Formula; System; Functional; Remark; Result
non-crystalline InGaZnO₄ formed by cooling at 3 kelvin per picosecond; O atom (of those within 4 Å) whose 1s level changes most at an O vacancy holding one H (charge +1); r2SCAN ΔSCF; "not checked against measurements; a learned potential made the glass; some sites include a lasting rearrangement of the glass"; 1-standard-deviation spread of the O 1s XPS chemical shift over 24 sites 0.45 eV
amorphous In-Ga-Zn oxide (In:Ga:Zn = 2:3:1); O atom (of those within 4 Å) whose 1s level changes most at interstitial H (charge -1); LAK ΔSCF on r2SCAN geometries; "not checked against measurements; a learned potential made the glass; some sites aren't minima in HSE06; some sites include a lasting rearrangement of the glass; most sites probably have a lower form"; 1-standard-deviation spread of the O 1s XPS chemical shift over 32 sites 0.42 eV